Y on Hf's site next to Y on Hf's site in monoclinic HfO2 in P21/c was studied in HSE06 (remark: the host may rearrange around Y_Hf–Y_Hf(+1); the host may rearrange around Y_Hf(+1)), where its binding energy (positive if they attract) (Fermi level at the host's own trapped hole's level) equals 0.29 eV.

Within r²SCAN, Al on Ga's site next to interstitial O in β-Ga2O3 in C2/m is found to have a binding energy (positive if they attract) (Al_Ga(0) + O_i(+1) → Al_Ga–O_i(+1)) of 0.10 eV, a binding energy (positive if they attract) (Al_Ga(0) + O_i(0) → Al_Ga–O_i(0)) of 0.12 eV and a binding energy (positive if they attract) (Al_Ga(0) + O_i(-2) → Al_Ga–O_i(-2)) of 0.18 eV.